Computed values

crystal; space group; theory; E_form [eV/atom]; lab value
HfCs2O3; Cmcm, #63; r2SCAN meta-GGA; -2.70; -
MoTiTe4; C2/m, #12; r²SCAN+D4; -0.52; -
LaCaN; F-43m, #216; r²SCAN+rVV10; -0.94; -
Ir3Sb2Te9; Cmcm, #63; r2SCAN meta-GGA; -0.19; -
delafossite copper indium oxide; R-3m, #166; r2SCAN meta-GGA; -1.33; -
Cd2Si2AsP3; C2; r2SCAN meta-GGA; -0.27; -
Pd2Zr2Sc; I4/mmm, #139; r2SCAN meta-GGA; -0.65; -
Ta2NbCo3Si3; Amm2; r2SCAN meta-GGA; -0.57; -
ordered Ta5Te2.5Se6.5; Cm, #8; r²SCAN+rVV10; -0.76; -
WLaCaLiO6; P21, #4; r2SCAN meta-GGA; -3.01; -
monoclinic thallium gallium sulfide; -; r2SCAN meta-GGA; -0.78; -
Ca2TlLiO4; I4/mmm, #139; r²SCAN+rVV10; -2.27; -
Ag2CaSiO4; P213, #198; HSE06 hybrid DFT; -1.73; -
PdTe3; P-3m1, #164; r2SCAN meta-GGA; -0.21; -
diboron trisulfide; P-6c2, #188; vdW-DF3-opt2; -0.34; B2S3 (phase not stated): formation enthalpy = -240.6 kJ/mol (298 K)
Be4ZnO5; P21, #4; r2SCAN meta-GGA; -2.67; -
GaSi18As6; P-31m; r2SCAN meta-GGA; 0.01; -
Ca8Ni15SiO40; Pm, #6; r²SCAN+U; -1.45; -
PtBe15Se16; C2/m, #12; r²SCANh; -0.42; -
KB3SeO7; P21/c; HSE06 hybrid DFT; -2.08; -
InSc3BaO2; P4/nmm, #129; r2SCAN meta-GGA; -1.94; -
Cu2WTe4; P-42c; r²SCAN+rVV10; -0.04; -
TaSnBaNaO6; P4/nmm, #129; r2SCAN meta-GGA; -2.66; -
trilithium phosphate; P-43m, #215; r2SCAN meta-GGA; -2.54; Li3PO4 (phase not stated): formation enthalpy = -2095.8 kJ/mol (298.15 K)
MnLi17N6; Pmm2, #25; r2SCAN meta-GGA; -0.40; -
AlLiGeSe4; I-4, #82; r²SCAN+rVV10; -0.83; -
Ag3BaSb2; C2/m, #12; r²SCAN+rVV10; -0.46; -
defect chalcopyrite cadmium indium selenide; -; r²SCAN+rVV10; -0.71; -
Ni3CoAs4; Pmma, #51; r2SCAN meta-GGA; -0.26; -
Mg12O11; P4/mmm, #123; r2SCAN meta-GGA; -2.79; -
W3TaRu4Ba8O24; Pm-3m, #221; r2SCAN meta-GGA; -2.56; -
BeReTa; Cmcm, #63; r2SCAN meta-GGA; -0.28; -